Calculated properties

- KMo4S8 (P-1, No. 2), (001) face, slab: large: RPBE RPBE adsorption energy of H 0.12 eV, RPBE adsorption energy of OH 1.27 eV, RPBE-calculated ΔE_ads(H) − ΔE_ads(OH) -1.15 eV